First-principles data

LaPtAl5 [P4/mmm] / r²SCAN / average volume per atom 19.5 Å³ per atom
MnPuCl6 [C2/m] / r2SCAN+U+rVV10 / average volume per atom 26.4 Å³ per atom